According to r2SCAN+rVV10, a tetragonal-phase (P4mm) BaTiO3 (001) capacitor with a SrO-ended SrRuO3(001) lower electrode and a SrO-ended SrMoO3(001) upper electrode, shorted (17 cation planes thick, ending in TiO2, cubic perovskite SrRuO3 and cubic perovskite SrMoO3 strained to fit the film, abrupt single-domain model, polarized away from the top interface) (remark: not checked against measurements; a band edge is near the Fermi level in r2SCAN+rVV10, so carriers may spill into the film) has a zero-field polarization P_z of the local structure in the middle of the film of 31.8 μC/cm². At the r2SCAN+rVV10 level, a short-circuited Cr(110)/ZrO2(001)/Cr(110) capacitor with a polar Pca2_1 film (monodomain film of 8 cation layers, body-centered cubic chromium strained to match it, abrupt interfaces, cubic fluorite as the nonpolar reference) (remark: not checked against measurements) shows a zero-field OOP polarization of the mid-film geometry (ref. cubic fluorite) of 51.5 μC/cm², an electric displacement D at the film center of 51.0 μC/cm², an out-of-plane lattice strain in the center of the film relative to bulk under the same in-plane strain of -0.1 % and a mean cation–anion relative polar displacement along the plane normal in the bulk of 0.29 Å. At the r2SCAN+rVV10 level, a shorted capacitor of tetragonal (P42/nmc) ZrO2 (100) between RuAl(110) electrodes (8 cation planes thick, clamped to the polar phase's lattice, pseudocubic indices, fourfold axis in the plane along the polar phase's long axis, CsCl-type RuAl strained to fit the film, abrupt single-domain model) (remark: not checked against measurements) shows a zero-field OOP polarization of the mid-film geometry (ref. cubic fluorite) of 0.7 μC/cm², an electric displacement D at the film center of 0.7 μC/cm² and an out-of-plane lattice strain in the center of the film relative to bulk under the same in-plane strain of 0.1 %. At the r2SCAN+rVV10 level, a shorted capacitor of polar (Pca21) Hf0.5Zr0.5O2 (001) on Ti-ended TiN(111) and under Mo(110) (8 cation planes thick, ordered alloy, rock-salt TiN and bcc Mo strained to fit the film, abrupt single-domain model, polarization counted from cubic fluorite, polarized away from the top interface) (remark: not checked against measurements; the film became distorted at an interface) shows a zero-field OOP polarization of the mid-film geometry (ref. cubic fluorite) of 43.9 μC/cm², an electric displacement D at the film center of 41.0 μC/cm², an out-of-plane lattice strain in the center of the film relative to bulk under the same in-plane strain of 0.3 % and a mean cation–anion relative polar displacement along the plane normal in the bulk of 0.29 Å. According to r2SCAN+rVV10, a shorted capacitor of polar (Pca21) Hf0.5Zr0.5O2 (001) between W(110) electrodes (8 cation planes thick, ordered alloy, bcc W strained to fit the film, abrupt single-domain model, polarization counted from cubic fluorite, with Pt in place of the metal of the electrode's first plane at its top interface, polarized toward the top interface) (remark: not checked against measurements; an electrode reconstructed) has a zero-field OOP polarization of the mid-film geometry (ref. cubic fluorite) of 67.3 μC/cm², an electric displacement D at the film center of 71.0 μC/cm² and an out-of-plane lattice strain in the center of the film relative to bulk under the same in-plane strain of -0.8 %. At the r2SCAN+rVV10 level, the Al(111)/w-AlN(0001)/Al(111) capacitor in short circuit (12 cation layers thick, fcc Al strained to match the film, abrupt interfaces, single domain) (remark: not checked against measurements; an electrode reconstructed) shows an out-of-plane polarization change ΔP_z from the layered hexagonal phase to the film-center structure at zero field of 135.3 μC/cm², an electric displacement D at the film center of 135.5 μC/cm² and an out-of-plane lattice strain in the center of the film relative to bulk under the same in-plane strain of 0.0 %.